Calculated properties

Crystal	Method	Remark	Enthalpy of the singlet transition state relative to the separated reactants at 298 K [kJ/mol]
gas-phase protolysis Si(CH3)(N(CH3)2)(OCH3)2 + CH3OH → Si(N(CH3)2)(OCH3)3 + CH4	r²SCAN-D4//ωB97X-D3(BJ)	the same calculation in ωB97M-V missed its lab check on activation energies	144.7